DFT results

Calculations on HgZn$_2$CdS$_4$ (space group Pm) with r2SCAN yield a bulk modulus of 66 GPa.
With PBEsol, we obtain for TiRuRhZn (space group F-43m) a bulk modulus of 219 GPa.
With PET-OMAD-S (machine-learned potential), we obtain for ZnCd$_3$Hg$_4$Te$_8$ (space group Cm) a bulk modulus of 41 GPa.
With PBEsol+SOC, we obtain for Ca$_5$AuZn$_4$ (space group P4/mmm) a bulk modulus of 40 GPa.
With PET-OMat-S (machine-learned potential), we obtain for Hf$_3$Co$_6$B$_3$Si$_2$Ge (space group Fmm2) a bulk modulus of 206 GPa.
With N12, we obtain for InAl$_3$As$_2$Sb$_2$ (space group Cm) a bulk modulus of 58 GPa.
Calculations on La$_2$Lu$_4$IrTe$_2$ (space group Amm2) with MACE-MPA-0 (machine-learned potential) yield a bulk modulus of 60 GPa.
Calculations on MnRu$_5$Al$_{10}$ (space group I4mm) with PET-OMat-S (machine-learned potential) yield a bulk modulus of 162 GPa.